Calculated properties

[rev-vdW-DF2] HfPtS4 (space group P2/m): lattice constant a = 5.739 Å, lattice constant b = 3.603 Å, lattice constant c = 5.895 Å, density = 6.840 g/cm³, β of the conventional cell = 92.09 °
[DFT-PBEsol] orthorhombic ordered Cd0.25Zn0.75O (space group #38): lattice constant a = 3.305 Å, lattice constant b = 7.863 Å, lattice constant c = 8.285 Å